Simulation summary

Within transition-state theory on RPBE//r²SCAN+rVV10, the etch step (*Ge)2GeBr2 + HBr(g) → (*Ge)GeBr3 + *GeH (HBr breaking the Ge-Ge back bond; once the site has reacted with 1 HBr) on Ge(100)-(2×1):Br with one Br per dimer atom (1.28 nm² surface cell) (remark: r2SCAN+rVV10 missed its lab check on barriers; a higher saddle may lie on the way; includes the strain of a crowded layer) is found to have a log10 of the rate of crossing the barrier in s⁻¹ (from the gas at 1 Torr, per free site, 25 °C) of -31.5, a log10 of the rate of crossing the barrier in s⁻¹ (from the gas at 1 Torr, per free site, 250 °C) of -16.9 and a log10 of the rate of crossing the barrier in s⁻¹ (from the gas at 1 Torr, per free site, 600 °C) of -9.0.